DFT results

r2SCAN meta-GGA predicts that a Zn atom (bonded to 4 O at 1.90 to 2.04 Å) in amorphous InGaZnO4 cooled from the melt at 270 K/ps (melt-quench model no. 5, without defects) (remark: such values missed their lab check; a learned potential made the glass) has a C_Q(⁶⁷Zn) of 17.5 MHz and an EFG asymmetry parameter η of 0.38.
HSE06 on r2SCAN geometries gives a Zn atom (bonded to 3 O and 1 H; to 4 O without the defect; 1.73 Å from the defect) at an O vacancy holding one H (charge +1; as H on metal; the missing O was bonded to 1 Ga and 2 Zn; nearest metals Ga at 1.7 Å, Zn at 1.9 Å, Zn at 2.9 Å, Ga at 3.4 Å and Zn at 3.4 Å) in amorphous In-Ga-Zn oxide (In:Ga:Zn = 1:1:4) (remark: such values missed their lab check; a learned potential made the glass) a C_Q(⁶⁷Zn) of -15.4 MHz.
LAK on r2SCAN geometries predicts that a Zn atom (bonded to 4 O; 2.52 Å from the defect) at an O vacancy holding two H (charge +2; as one H on metal and a hydroxyl; the missing O was bonded to 1 Ga and 3 Zn; nearest metals Ga at 1.8 Å, Zn at 2.1 Å, Zn at 2.3 Å, Zn at 2.8 Å and Zn at 3.3 Å) in In-Ga-Zn oxide (amorphous, 1:3:6 metal atomic ratio) (remark: such values missed their lab check; a learned potential made the glass; the structure isn't a minimum in HSE06) has a C_Q(⁶⁷Zn) of 30.7 MHz.
HSE06 on r2SCAN geometries gives a Zn atom (bonded to 3 O; to 4 O without the defect; 1.85 Å from the defect) at an O vacancy (charge 0; the missing O was bonded to 4 Zn; nearest metals Zn at 1.5 Å, Zn at 1.8 Å, Zn at 2.0 Å, Zn at 2.4 Å and Zn at 3.2 Å) in indium zinc oxide (amorphous, 1 In per 5 Zn) (remark: such values missed their lab check; a learned potential made the glass) a C_Q(⁶⁷Zn) of 17.8 MHz.
LAK on r2SCAN geometries predicts that a Zn atom (bonded to 4 O; 3.24 Å from the defect) at interstitial H (charge -1; as H on metal; nearest metals Ga at 1.7 Å, Zn at 2.0 Å, Zn at 2.4 Å, Zn at 2.8 Å and Zn at 3.2 Å) in In-Ga-Zn oxide (amorphous, 2:1:3 metal atomic ratio) (remark: such values missed their lab check; a learned potential made the glass; usually not the lowest form at this charge) has a C_Q(⁶⁷Zn) of 22.8 MHz.
LAK on r2SCAN geometries predicts that a Zn atom (bonded to 3 O and 1 H; to 4 O without the defect; 1.82 Å from the defect) at an O vacancy holding one H (charge +1; as H on metal; the missing O was bonded to 2 In and 2 Zn; nearest metals Zn at 1.8 Å, Zn at 1.9 Å, In at 2.0 Å, In at 2.6 Å and In at 3.7 Å) in In-Ga-Zn oxide (amorphous, 4:2:3 metal atomic ratio) (remark: such values missed their lab check; a learned potential made the glass) has a C_Q(⁶⁷Zn) of 21.7 MHz.
HSE06 on r2SCAN geometries gives a Zn atom (bonded to 4 O; 2.45 Å from the defect) at interstitial H (charge +1; as a hydroxyl; nearest metals Zn at 2.4 Å, Zn at 2.4 Å, Zn at 2.6 Å, Zn at 2.8 Å and Zn at 2.8 Å) in gallium zinc oxide (amorphous, 1 Ga per 5 Zn) (remark: such values missed their lab check; a learned potential made the glass; includes a lasting rearrangement of the glass) a C_Q(⁶⁷Zn) of -19.2 MHz.
LAK on r2SCAN geometries predicts that a Zn atom (bonded to 4 O at 1.94 to 2.06 Å) in In-Ga-Zn oxide (amorphous, 3:1:2 metal atomic ratio) (melt-quench model no. 7, without defects) (remark: such values missed their lab check; a learned potential made the glass) has a C_Q(⁶⁷Zn) of 14.7 MHz.